Computed values

Pd3AgCu2 [P4/mmm], neutral Ag-on-Cu antisite, 24-atom cell / r2SCAN+SOC / DOS near E_F (about ±0.4 eV): 0.895 states/eV per atom